{"compound": "adsorbate-free Mo (110) facet", "system": "C atom (in C3H11AlN; bonded to 3 H and N; one of 3 alike) of reacted AlH3(NMe3) (split into C3H11AlN (on Mo) and H (on Mo)), at a coverage of 0.89/nm²", "method": "r2SCAN on r2SCAN+rVV10 geometries", "remark": "other products may be lower", "Bader charge on C in the ground state [e]": 0.27, "initial-state ΔBE(C 1s) range across like atoms (max − min) [eV]": 0.05}
{"compound": "amorphous HfO2 with a surface OH density of 6.7 nm⁻²", "system": "C atom (in C4H10O3P; bonded to 2 H, C and P) of reacted BuPO3H2 (split into C4H10O3P (on Hf) and H (on O)), at a coverage of 0.42/nm²", "method": "r2SCAN on r2SCAN+rVV10 geometries", "remark": "one small patch, and a learned potential made the glass; other products may be lower", "Bader charge on C in the ground state [e]": -0.65, "QTAIM charge of C in the presence of the core hole, including the hole's charge [e]": -1.37, "screening electrons gained by the adsorbate with the core hole (Bader count, which overstates charge transfer)": 0.12}
{"compound": "4H-SiC", "system": "Fe in an interstitial position (Fe_i), 4H polytype, charge -2, atom: C with 4 Si at 1.78 to 1.95 Å and 1 Fe at 2.03 Å, 2.0 Å from the defect", "method": "r2SCAN", "ground-state Bader charge of C [e]": -2.69, "shift in the QTAIM atomic charge of C from its value in the defect-free crystal [e]": 0.04}
{"compound": "amorphous Ta2O5 with a surface OH density of 4.7 nm⁻²", "system": "C atom (in C3H8AlO2; bonded to H, O and 2 C) of the adsorbed product of the step O-AlMe(OiPr)* + H2O → O-Al(OH)(OiPr)* + CH4 (earlier: AlMe2(OiPr) monomer binds at O-H and loses Me as CH4), at a coverage of 0.79/nm²", "method": "r2SCAN on r2SCAN+rVV10 geometries", "remark": "one small patch, and a learned potential made the glass; the surface is metastable, as it has a lower form; the product may have lower forms", "Bader charge on C in the ground state [e]": 0.57, "QTAIM charge of C in the presence of the core hole, including the hole's charge [e]": -0.56, "screening electrons gained by the adsorbate with the core hole (Bader count, which overstates charge transfer)": 0.08}
{"compound": "bare hexagonal La2O3(0001) surface", "system": "C atom (in C3H9Si; bonded to 3 H and Si; one of 3 alike) of reacted SiMe3Cl (split into C3H9Si (on O) and Cl (on La)), at a coverage of 0.83/nm²", "method": "r2SCAN on r2SCAN+rVV10 geometries", "remark": "other products may be lower", "Bader charge on C in the ground state [e]": -0.80, "initial-state ΔBE(C 1s) range across like atoms (max − min) [eV]": 0.05}
{"compound": "bare AlN(10-10)", "system": "C atom (in C6H14N; bonded to H, N and 2 C; one of 2 alike) of the adsorbed product of the step SiH3(NiPr2) → SiH3* + NiPr2*, coverage 1.08 per nm²", "method": "r2SCAN on r2SCAN+rVV10 geometries", "remark": "the product may have lower forms", "Bader charge on C in the ground state [e]": 0.34, "QTAIM charge of C in the presence of the core hole, including the hole's charge [e]": -0.70, "screening electrons gained by the adsorbate with the core hole (Bader count, which overstates charge transfer)": 0.17, "initial-state ΔBE(C 1s) range across like atoms (max − min) [eV]": 0.12}
{"compound": "OH-terminated anatase TiO2(001) (4.7 terminal OH nm⁻²)", "system": "C atom (in C5H9N2, which has no bond to the surface; bonded to H, C and N; one of 2 alike) of reacted 1,3-dimethylimidazol-2-ylidene (turned into C5H9N2 (with H from the slab, with no bond to the surface)), at a coverage of 0.78/nm²", "method": "r2SCAN on r2SCAN+rVV10 geometries", "remark": "the real surface's full reconstruction is left out; other products may be lower", "Bader charge on C in the ground state [e]": 0.35, "QTAIM charge of C in the presence of the core hole, including the hole's charge [e]": -0.77, "screening electrons gained by the adsorbate with the core hole (Bader count, which overstates charge transfer)": 0.09}
{"compound": "(2×2)-O_fcc/Ir(111) at θ_O = 0.25", "system": "C atom (bonded to H, 2 C and Ir, and to Ir of the surface) of intact adsorbed (1,5-cyclooctadiene)(ethylcyclopentadienyl)iridium, at a coverage of 0.98/nm²", "method": "r2SCAN on r2SCAN+rVV10 geometries", "Bader charge on C in the ground state [e]": -0.20, "QTAIM charge of C in the presence of the core hole, including the hole's charge [e]": -1.07, "screening electrons gained by the adsorbate with the core hole (Bader count, which overstates charge transfer)": 0.63}
{"compound": "OH-terminated α-cristobalite SiO2(101) bearing 4.9 single Si–OH groups per square nanometer", "system": "C atom (in a molecule with no bond to the surface; bonded to 2 H, O and C; one of 2 alike) of intact adsorbed SiHMe(OEt)2, at a coverage of 0.61/nm²", "method": "r2SCAN on r2SCAN+rVV10 geometries", "Bader charge on C in the ground state [e]": 0.47, "QTAIM charge of C in the presence of the core hole, including the hole's charge [e]": -0.58, "screening electrons gained by the adsorbate with the core hole (Bader count, which overstates charge transfer)": 0.05}
{"compound": "VSi2", "space_group": "P6222", "system": "C bound to the Si vacancy, C adjacent to 5 Si and 5 V", "method": "r2SCAN", "QTAIM atomic charge q(C) [e]": -1.32, "volume of the C atom's Bader basin [Å^3]": 11.9}
{"compound": "bare Ge(100), with buckled dimers (p(2×2))", "system": "C atom (in CH3; bonded to 3 H, and to Ge of the surface) of the adsorbed product of the step InMe3 → InMe2* + Me*, coverage 0.78 per nm²", "method": "r2SCAN on r2SCAN+rVV10 geometries", "remark": "the product may have lower forms", "Bader charge on C in the ground state [e]": -0.30, "QTAIM charge of C in the presence of the core hole, including the hole's charge [e]": -1.20, "screening electrons gained by the adsorbate with the core hole (Bader count, which overstates charge transfer)": 0.42}
{"compound": "amorphous Si3N4 (NH2: 4.3 nm⁻², NH: 4.3 nm⁻²)", "system": "C atom (in C11H20O2; bonded to O and 2 C, and to N of the surface) of reacted 2,2,6,6-tetramethyl-3,5-heptanedione (enol) (inserted into a surface Si-N bond), at a coverage of 0.43/nm²", "method": "r2SCAN on r2SCAN+rVV10 geometries", "remark": "one small patch, and a learned potential made the glass; the surface is metastable, as it has a lower form; other products may be lower", "Bader charge on C in the ground state [e]": 0.89, "QTAIM charge of C in the presence of the core hole, including the hole's charge [e]": -0.21, "screening electrons gained by the adsorbate with the core hole (Bader count, which overstates charge transfer)": 0.67}
{"compound": "hydroxylated monoclinic ZrO2(-111), with 4.5 bridging OH per nm²", "system": "C atom (bonded to H and 2 C; one of 3 alike) of intact adsorbed ZrCp(NMe2)3, coverage 0.75 per nm²", "method": "r2SCAN on r2SCAN+rVV10 geometries", "remark": "partly dissociated, with a bond stretched by over 18%; a bond of the surface opens", "Bader charge on C in the ground state [e]": -0.11, "QTAIM charge of C in the presence of the core hole, including the hole's charge [e]": -1.26, "screening electrons gained by the adsorbate with the core hole (Bader count, which overstates charge transfer)": 0.14, "initial-state ΔBE(C 1s) range across like atoms (max − min) [eV]": 0.12}
{"compound": "hydroxylated β-Ga2O3(010), with 5.8 terminal OH and 5.8 bridging OH per nm²", "system": "C atom (in C9H21O3Ti; bonded to H, O and 2 C; C-O 1.44 Å, C-C 1.51 to 1.52 Å; one of 2 alike) of the adsorbed product of the step O-H* + Ti(OiPr)4 → O-Ti(OiPr)3* + iPrOH, coverage 0.73 per nm²", "method": "r2SCAN on r2SCAN+rVV10 geometries", "remark": "the product may have lower forms", "Bader charge on C in the ground state [e]": 0.50, "QTAIM charge of C in the presence of the core hole, including the hole's charge [e]": -0.58, "screening electrons gained by the adsorbate with the core hole (Bader count, which overstates charge transfer)": 0.16, "initial-state ΔBE(C 1s) range across like atoms (max − min) [eV]": 0.28}
{"compound": "fluorinated wurtzite ZnO(10-10) with 11.9 F per nm²", "system": "C atom (bonded to H and 2 C) of intact adsorbed acetylacetone (enol), at a coverage of 0.75/nm²", "method": "r2SCAN on r2SCAN+rVV10 geometries", "remark": "the surface is metastable, as it has a lower form; at best metastable, as a reacted form is lower; a bond of the surface opens", "Bader charge on C in the ground state [e]": 0.19, "QTAIM charge of C in the presence of the core hole, including the hole's charge [e]": -1.24, "screening electrons gained by the adsorbate with the core hole (Bader count, which overstates charge transfer)": 0.13}
{"compound": "bare θ-TaN(0001), ending in Ta", "system": "C atom (in C5HF6O2; bonded to 3 F and C; one of 2 alike) of reacted hexafluoroacetylacetone (enol) (split into C5HF6O2 (on Ta) and H (on Ta)), coverage 1.12 per nm²", "method": "r2SCAN on r2SCAN+rVV10 geometries", "remark": "the surface is metastable, as it has a lower form; other products may be lower", "Bader charge on C in the ground state [e]": 1.84, "QTAIM charge of C in the presence of the core hole, including the hole's charge [e]": 0.81, "screening electrons gained by the adsorbate with the core hole (Bader count, which overstates charge transfer)": 0.63}
{"compound": "hydroxylated bixbyite In2O3(111) substrate with 3.4 × 10¹⁴ bridging OH groups/cm²", "system": "C atom (in C5HF6O2; bonded to H and 2 C) of reacted hexafluoroacetylacetone (enol) (split into C5HF6O2 (on In) and H (on O)), at a coverage of 0.56/nm²", "method": "r2SCAN on r2SCAN+rVV10 geometries", "remark": "other products may be lower", "Bader charge on C in the ground state [e]": 0.11, "QTAIM charge of C in the presence of the core hole, including the hole's charge [e]": -1.25, "screening electrons gained by the adsorbate with the core hole (Bader count, which overstates charge transfer)": 0.22}
{"compound": "bare NiSi(010), in the setting Pnma, whose b is the shortest axis", "system": "C atom (bonded to 3 C and O) of intact adsorbed tBuOH, coverage 0.89 per nm²", "method": "r2SCAN on r2SCAN+rVV10 geometries", "remark": "the thin slab distorts; the surface is metastable, as it has a lower form", "Bader charge on C in the ground state [e]": 0.35, "QTAIM charge of C in the presence of the core hole, including the hole's charge [e]": -0.65, "screening electrons gained by the adsorbate with the core hole (Bader count, which overstates charge transfer)": 0.52}
{"compound": "(10-10) surface of GaN with one NH2 group bound to each outermost gallium atom and one hydrogen atom to each outermost nitrogen atom", "system": "C atom (in C2H6Ga; bonded to 3 H and Ga; one of 2 alike) of the adsorbed product of the step N-H* + GaMe3 → N-GaMe2* + CH4, at a coverage of 1.01/nm²", "method": "r2SCAN on r2SCAN+rVV10 geometries", "remark": "the product may have lower forms", "Bader charge on C in the ground state [e]": -0.37, "QTAIM charge of C in the presence of the core hole, including the hole's charge [e]": -1.18, "screening electrons gained by the adsorbate with the core hole (Bader count, which overstates charge transfer)": 0.20, "initial-state ΔBE(C 1s) range across like atoms (max − min) [eV]": 0.06}
{"compound": "Ru(0001)-p(2×2)-O (θ = 1/4, hcp sites)", "system": "C atom (bonded to H and 2 C; one of 5 alike) of intact adsorbed (benzene)(1,3-cyclohexadiene)ruthenium, at a coverage of 0.99/nm²", "method": "r2SCAN on r2SCAN+rVV10 geometries", "remark": "partly dissociated, with a bond stretched by over 18%; at best metastable, as a reacted form is lower", "Bader charge on C in the ground state [e]": -0.01, "QTAIM charge of C in the presence of the core hole, including the hole's charge [e]": -1.25, "screening electrons gained by the adsorbate with the core hole (Bader count, which overstates charge transfer)": 0.70, "initial-state ΔBE(C 1s) range across like atoms (max − min) [eV]": 0.07}
{"compound": "adsorbate-free W (110) facet", "system": "C atom (bonded to 3 H and Pt; one of 2 alike) of intact adsorbed Pt(MeCp)Me3, at a coverage of 0.88/nm²", "method": "r2SCAN on r2SCAN+rVV10 geometries", "remark": "partly dissociated, with a bond stretched by over 18%; at best metastable, as a reacted form is lower", "Bader charge on C in the ground state [e]": -0.11, "QTAIM charge of C in the presence of the core hole, including the hole's charge [e]": -1.07, "screening electrons gained by the adsorbate with the core hole (Bader count, which overstates charge transfer)": 0.85, "initial-state ΔBE(C 1s) range across like atoms (max − min) [eV]": 0.10}
{"compound": "(2×1)-reconstructed Si(100) surface with one Si–OH and one Si–H per dimer, all Si–OH on the same side of the row", "system": "C atom (in a molecule with no bond to the surface; bonded to 2 N) of intact adsorbed 1,3-dimethylimidazol-2-ylidene, at a coverage of 0.85/nm²", "method": "r2SCAN on r2SCAN+rVV10 geometries", "remark": "the surface is metastable, as it has a lower form; at best metastable, as a reacted form is lower", "Bader charge on C in the ground state [e]": 0.79}
{"compound": "bare Pt(111)", "system": "C atom (in CH2O; bonded to 2 H and O, and to Pt of the surface) of the adsorbed product of the step OMe* → H2C=O* + H* (earlier: OMe is adsorbed alone), coverage 0.94 per nm²", "method": "r2SCAN on r2SCAN+rVV10 geometries", "remark": "the program warned about the relaxation's electronic state; the product may have lower forms", "Bader charge on C in the ground state [e]": 0.45, "QTAIM charge of C in the presence of the core hole, including the hole's charge [e]": -0.48, "screening electrons gained by the adsorbate with the core hole (Bader count, which overstates charge transfer)": 0.87}
{"compound": "adsorbate-free Cu (111) facet", "system": "C atom (in C11H10Co2O5; bonded to 2 C and 2 Co) of the adsorbed product of the step CCTBA → CO* + C11H10Co2O5* (CCTBA dissociates at its Co-C bond), at a coverage of 1.14/nm²", "method": "r2SCAN on r2SCAN+rVV10 geometries", "remark": "the product may have lower forms", "Bader charge on C in the ground state [e]": -0.24, "QTAIM charge of C in the presence of the core hole, including the hole's charge [e]": -1.19, "screening electrons gained by the adsorbate with the core hole (Bader count, which overstates charge transfer)": 0.90}